Q: What does r2SCAN ΔSCF on r2SCAN+rVV10 geometries give for a C atom (bonded to 2 H, C and Al; C-C 1.54 Å, C-Al 1.97 Å) of intact adsorbed AlEt2Cl on (101)-oriented α-cristobalite SiO2 with a single-silanol surface concentration of 4.9 × 10¹⁴ cm⁻² (0.61 nm⁻² coverage) (remark: not checked against measurements)?
A: The core-level C 1s binding-energy shift (relative to C bonded to 2 H, C and Al in gaseous AlEt2Cl) is -0.83 eV, the initial-state part of the C 1s shift (relative to C bonded to 2 H, C and Al in gaseous AlEt2Cl) is -0.14 eV and the final-state (screening) part of the C 1s shift (relative to C bonded to 2 H, C and Al in gaseous AlEt2Cl) is -0.69 eV.

Q: What does PBEsol ΔSCF on r2SCAN+rVV10 geometries give for a C atom (in a molecule with no bond to the surface; bonded to 2 H and 2 C; one of 2 alike) of intact adsorbed Ru(EtCp)2 on hydroxylated α-Al2O3(0001) surface with 15.3 bridging OH groups per nm² (0.73 nm⁻² coverage) (remark: not checked against measurements)?
A: The core-level C 1s binding-energy shift (relative to C bonded to 2 H and 2 C in gaseous Ru(EtCp)2) is -0.77 eV.

Task: estimate the HSE06 ΔSCF on r2SCAN+rVV10 geometries result for a C atom (in a molecule with no bond to the surface; bonded to 3 C) of intact adsorbed benzaldehyde on Si(100)(2×1) with 0.5 ML OH and 0.5 ML H paired on each dimer, with OH confined to one side of the row (0.85 nm⁻² coverage) (remark: not checked against measurements; the surface is metastable, as it has a lower form; at best metastable, as a reacted form is lower; less sure, as electrons probably drifted into a level that the hole pulls down).
Answer: core-level C 1s binding-energy shift (relative to C bonded to 3 C in gaseous benzaldehyde) -0.56 eV

Q: What does PBEsol ΔSCF on r2SCAN+rVV10 geometries give for a C atom (bonded to 3 H and N; one of 8 alike) of intact adsorbed Zr(NMe2)4 on p(2×1)-O/Mo(110) (0.5 ML, threefold hollow) (0.89 nm⁻² coverage) (remark: not checked against measurements; partly dissociated, with a bond stretched by over 18%)?
A: The core-level C 1s binding-energy shift (relative to C bonded to 3 H and N in gaseous Zr(NMe2)4, a mean over 8 such atoms, after adding the adsorbate-free surface's work function) is -0.51 eV.

Q: What does PBEsol ΔSCF on r2SCAN+rVV10 geometries give for a C atom (bonded to 3 H and C; 1.4 Å above the adsorbate-free surface's top heavy atom) of intact adsorbed ZnEt2 on fluorinated m-HfO2(-111) slab with 18.3 F atoms per nm² of surface (0.76 nm⁻² coverage) (remark: not checked against measurements; the surface is metastable, as it has a lower form; a bond of the surface opens)?
A: The core-level C 1s binding-energy shift relative to C bonded to 3 H and C in gaseous ZnEt2 is -0.17 eV.

Task: estimate the HSE06 ΔSCF on r2SCAN+rVV10 geometries result for a C atom (bonded to 3 H and N; one of 2 alike) of intact adsorbed HNMe2 on bare anatase TiO2(101) (coverage 0.86 per nm²) (remark: not checked against measurements).
Answer: C 1s CLS referenced to C bonded to 3 H and N in free HNMe2 molecule 0.02 eV

Task: estimate the PBEsol ΔSCF on r2SCAN+rVV10 geometries result for a C atom (in C5HF6O2; bonded to H and 2 C) of reacted hexafluoroacetylacetone (enol) (split into C5HF6O2 (on Zn) and H (on O)) on wurtzite (B4) ZnO with a bare (10-10) surface (0.75 nm⁻² coverage) (remark: not checked against measurements; other products may be lower).
Answer: C 1s core-level shift relative to C bonded to H and 2 C in gas-phase Hhfac -1.94 eV

Task: estimate the HSE06 ΔSCF result for a C atom (bonded to 1 C at 1.56 Å and 3 Si at 1.91 to 1.94 Å; 1.7 Å from the defect's centre; 6.3 Å into the 4H-SiC from the interface at the Si face (0001) of 4H-SiC) at a Si vacancy (charge +1; spin moment 1 μB; 5.8 Å into the 4H-SiC from the interface at the Si face (0001) of 4H-SiC) in a stack of SiO2 on the polar faces of 4H-SiC (remark: atoms' shifts narrowly missed their lab check; one small model of the interface; the mean of any spin-split line; atoms move off their sites).
Answer: C 1s binding energy shift with respect to the same atom without the defect 1.08 eV

Task: estimate the PBEsol ΔSCF on r2SCAN+rVV10 geometries result for a C atom (bonded to 3 H, and to Ir of the surface) of intact adsorbed CH3 on Ir(111) with one fcc-bound O atom per four top-layer Ir atoms (2×2 periodicity) (0.98 nm⁻² coverage) (remark: not checked against measurements).
Answer: XPS chemical shift of C 1s vs. C bonded to 4 H in CH4(g) (adsorbate-free surface work function added) -2.58 eV

Task: estimate the RPBE ΔSCF on r2SCAN+rVV10 geometries result for a C atom (bonded to H, 2 C and Ru, and to Ru of the surface) of intact adsorbed RuCp2 on clean Ru(0001) (0.99 nm⁻² coverage) (remark: not checked against measurements; partly dissociated, with a bond stretched by over 18%).
Answer: E_B(C 1s) + Φ(adsorbate-free surface) − E_B(C 1s, C bonded to H, 2 C and Ru in RuCp2 gas) -0.84 eV

Task: estimate the r2SCAN ΔSCF on r2SCAN+rVV10 geometries result for a C atom (in C7H10NZr; bonded to H, 2 C and Zr; one of 5 alike) of the adsorbed product of the step O-Zr(C5H5)(NMe2)2* → O-Zr(C5H5)(NMeCH2)* + HNMe2 (earlier: ZrCp(NMe2)3 binds at O-H and loses NMe2 as HNMe2) on surface-hydroxylated m-ZrO2(-111) (4.5 OH_br/nm²) (0.75 nm⁻² coverage) (remark: not checked against measurements; the product may have lower forms).
Answer: C 1s core-level shift (CLS) vs. C bonded to H, 2 C and Zr in gas-phase ZrCp(NMe2)3 -0.56 eV, initial-state part of the C 1s shift (relative to C bonded to H, 2 C and Zr in gaseous ZrCp(NMe2)3) 0.27 eV and final-state (screening) part of the C 1s shift (relative to C bonded to H, 2 C and Zr in gaseous ZrCp(NMe2)3) -0.83 eV